Simulation summary

Measurements on TiSi2 (Fddd) find a work function of 3.95 eV. DFT-PBE predicts that the (100) surface plane of C54 titanium disilicide (3.6 Å film) has a WF of 3.92 eV.
DFT-r2SCAN predicts that the (100) surface of Ru3Co4 (C2/m) (4.1 Å film) has a WF of 4.82 eV.
DFT-PBEsol gives the (010) surface of WMo2 (Cmmm) (20.0 Å film) a WF of 4.76 eV.
rev-vdW-DF2 predicts that a (110)-cut slab of cesium hexachlorotungstate(IV) (about 7 Å thick, with Br for the outermost Cl) has a WF of 4.44 eV.